Formula  Symmetry  Case  Functional  Remark  Result
Fe2CoCu  P2/m  +3.6% biaxial strain in the (001) plane  LDA (VWN)  -  near-Fermi-level density of states (DOS, window half-width ≈ 0.2 eV) 1.034 states/eV per atom; average Fermi velocity 2.566 10⁵ m/s; spin polarization near E_F -61.65 %; maximum spin magnetic moment on a single atom 2.579 Bohr magnetons
rhombohedral RuNiSi₄  R3̄m  -  PBE  -  near-Fermi-level density of states (DOS, window half-width ≈ 0.2 eV) 0.347 states/eV per atom
cubic ordered Mo₀.₂₅W₀.₇₅  Fm3̄m  -  optB88-vdW  doubtful: the k-mesh, or the interpolation on it, may be too coarse  near-Fermi-level density of states (DOS, window half-width ≈ 0.2 eV) 0.511 states/eV per atom; average Fermi velocity 5.017 10⁵ m/s
cubic bismuth arsenide  F4̄3m  -  r2SCAN+D3(BJ)  -  near-Fermi-level density of states (DOS, window half-width ≈ 0.2 eV) 0.429 states/eV per atom
rhombohedral Al₄C₂Ge  R3m  -  rev-vdW-DF2  -  near-Fermi-level density of states (DOS, window half-width ≈ 0.2 eV) 0.274 states/eV per atom
epsilon-Ag3Sn  Pmmn  +4.5% biaxial strain in the (010) plane  LDA  -  near-Fermi-level density of states (DOS, window half-width ≈ 0.2 eV) 0.288 states/eV per atom
monoclinic PtSbSe₃  C2/m  cell parameters taken from PtSbTe₃  PBEsol  doubtful  near-Fermi-level density of states (DOS, window half-width ≈ 0.2 eV) 0.234 states/eV per atom
tetragonal ordered Sr₀.₅Ca₀.₅CoO₂  I4/mmm  -0.75% biaxial strain parallel to (110)  PBE  -  near-Fermi-level density of states (DOS, window half-width ≈ 0.2 eV) 0.688 states/eV per atom; spin polarization near E_F -74.64 %; maximum spin magnetic moment on a single atom 1.756 Bohr magnetons; E_strain 0.866 meV/atom; mean in-plane stress (negative in compression) -1.319 GPa
tetragonal tungsten digermanide  I4/mmm  at p = 4.5 GPa  PW91  -  near-Fermi-level density of states (DOS, window half-width ≈ 0.2 eV) 0.265 states/eV per atom; average Fermi velocity 4.666 10⁵ m/s
monoclinic ordered In₀.₆Ga₀.₄  C2/m  -  PBE  -  near-Fermi-level density of states (DOS, window half-width ≈ 0.2 eV) 0.408 states/eV per atom
rock-salt TiN  Fm-3m  -  PBEsol  -  near-Fermi-level density of states (DOS, window half-width ≈ 0.2 eV) 0.404 states/eV per atom; average Fermi velocity 7.330 10⁵ m/s
orthorhombic Ga₃NAs₂  Imm2  -  PBE+D3  -  near-Fermi-level density of states (DOS, window half-width ≈ 0.2 eV) 0.035 states/eV per atom